otherwise Cl-terminated Si(001)-(2×1), reaction Ge2H6(g) → GeH3* + GeH3* (dissociative adsorption) at the two atoms of one dimer (bare Si and bare Si), in-plane supercell area 2.36 nm² by transition-state theory on HSE06-D3(BJ)//r²SCAN+rVV10 with a ωB97M-V cluster correction (remark: r2SCAN+rVV10 missed its lab check on barriers; a lower path may exist) => log10 of the rate constant of crossing the barrier in s⁻¹ (from the adsorbed state, 800 °C) 8.0, log10 of the rate constant of crossing the barrier in s⁻¹ (from the adsorbed state, 1000 °C) 8.8
α-cristobalite SiO2(101) with 4.9 single silanols per nm², etch step (*O)3Si(OH) + HF(g) + HF(g) → (*O)2SiF(OH) + *OH + HF(g) (HF breaking the Si-O back bond, with a second HF as the proton's relay), 1.63 nm² cell by transition-state theory on rev-vdW-DF2//r²SCAN+rVV10 (remark: r2SCAN+rVV10 missed its lab check on barriers) => log10 of the rate constant of crossing the barrier in s⁻¹ (from the adsorbed state, 25 °C) -10.0, log10 of the rate constant of crossing the barrier in s⁻¹ (from the adsorbed state, 250 °C) -0.5, log10 of the rate constant of crossing the barrier in s⁻¹ (from the adsorbed state, 600 °C) 4.5
otherwise H-terminated Si(001)-(2×1), reaction PH3(g) → PH2* + H* (dissociative adsorption; PH2 goes to the Si atom and H to the Ge atom) at the two atoms of one dimer (bare Si and bare Ge), in-plane supercell area 2.36 nm² by transition-state theory on rev-vdW-DF2//r²SCAN+rVV10 (remark: r2SCAN+rVV10 missed its lab check on barriers) => log10 of the rate constant of crossing the barrier in s⁻¹ (from the adsorbed state, 800 °C) 9.4, log10 of the rate constant of crossing the barrier in s⁻¹ (from the adsorbed state, 1000 °C) 9.9